According to DFT-LDA, intermetallic LiAg$_{2}$ScBi$_{2}$ (C2/m) (remark: doubtful: the average over energy may be far from the value at the Fermi level itself, and can even change the other way) has a density of states within about 0.4 eV of the Fermi level of 0.379 states/eV per atom. According to OFR2, Ta3W2 (I4/mmm) has a density of states within about 0.4 eV of the Fermi level of 0.928 states/eV per atom. According to r2SCAN-L, strontium platinum antimonide (SrPt$_{5}$Sb) (P$\bar{1}$) has a density of states within about 0.4 eV of the Fermi level of 0.642 states/eV per atom. At the SOGGA level, a Ge substitutional on As (Ge$_{As}$) in yttrium iron arsenide (YFe$_{4}$As$_{2}$) (P4$_{2}$/mnm) (1 in 8) shows a density of states within about 0.4 eV of the Fermi level of 0.964 states/eV per atom, a spin polarisation near the Fermi level of -37.54 % and a largest spin moment on one atom of 2.311 μB. According to DFT (r2SCAN), an Al substitutional on Ga (Al$_{Ga}$) in pentamagnesium digallide (C2/c) (1 in 8) has a density of states within about 0.4 eV of the Fermi level of 0.309 states/eV per atom. At the hybrid DFT (HSE06) level, Al substituting for Sn in D019 Ti3Sn (P63/mmc) (1 in 6) shows a density of states within about 0.4 eV of the Fermi level of 0.712 states/eV per atom. According to hybrid DFT (HSE06), a Mg substitutional on Sn (Mg$_{Sn}$) in paolovite (Pd$_{2}$Sn) (1 in 8) has a density of states within about 0.4 eV of the Fermi level of 0.240 states/eV per atom. At the r2SCAN+rVV10 level, Pb substituting for In (site 2 of 2) in Y9In3N2 (P-3m1) (1 in 6) shows a density of states within about 0.4 eV of the Fermi level of 0.716 states/eV per atom.